Calculated properties

With rev-vdW-DF2, we obtain for CH₃C(CH₂)N on W(110) a net Bader charge on the adsorbate of -1.28 e, a work function change on adsorption (one adsorbate per 1.14 nm²) of -0.54 eV and a highest harmonic wavenumber of the adsorbate of 3027 cm-1.